Computed values

Formula & Space group & Case & Theory & Frequency of the lowest Γ-point optical mode (negative values denote imaginary frequencies) [cm⁻¹] \\
\hline
CuLiPd & Imma & - & PBEsol & 28.19 \\
ordered Ge$_{0.5}$Sn$_{0.5}$Te$_2$ & - & two-dimensional crystal & PBE+D3(BJ) & 39.93 \\
ordered Ge$_{0.5}$Sn$_{2.5}$N$_4$ & Pm & - & PBE & 15.82 \\
InGa2B3N6 & P3m1 & - & PET-MAD-S 1.6 (machine-learned potential) & 59.43 \\